FeCoB (Fmmm), (111) surface plane | r2SCAN meta-GGA | surface energy 2.70 J/m2
Nb4ZnSi (P4/mcc), (100) surface plane | r2SCAN meta-GGA | surface energy 2.42 J/m2